formula	space group	case	theory	remark	substitution energy [eV]
TiIr2Al8	Immm	Ru at the Ir position, 1 out of 6	r2SCAN	-	0.89
ordered Ge0.75Si0.25	R3m	In at the Ge position (site 1 of 6), 1 out of 24	SevenNet-0 (machine-learned potential)	-	0.53
K3ZnF6	I4/m	Ba substituting for K (8-fold site), 1 in 9	MS-PBEl	doubtful: it includes the strain energy of another functional's geometry	-5.76
WTi2VO8	Cmmm	P substituting for O (next to 2 Ti and 1 V), 1 in 16	HSE06	not the ground state; doubtful: it includes the strain energy of another functional's geometry	6.43
chalcopyrite magnesium germanium arsenide	-	Si at the Ge position, 1 out of 8	vdW-DF3-opt1	-	-0.22
Ba2LaCu5S6	C2/m	Cl at the S position (3-fold site), 1 out of 12	AM05	doubtful: it includes the strain energy of another functional's geometry	0.35
HfCoNiSi3	R3m	Pt at the Ni position, 1 out of 4	OFR2	doubtful: it includes the strain energy of another functional's geometry	-0.43
HfIrCu4	F-43m	Pd at the Ir position, 1 out of 4	HSE06	-	-0.54
Sr2CaP2O8	R-3m	Ge at the P position, 1 out of 8	HSE06	doubtful: it includes the strain energy of another functional's geometry	6.69
MgZnGaAl2	I4mm	Hg at the Al position, 1 out of 10	r2SCAN+SOC	-	0.30
AgCu2MnSe4	I-42m	Pb substituting for Ag, 1 in 4	r2SCAN	doubtful: it includes the strain energy of another functional's geometry	-1.08
ordered Hf2Se0.5S0.5	P-6m2	Cl at the S position, 1 out of 4	r2SCAN+SOC	doubtful: it includes the strain energy of another functional's geometry	1.93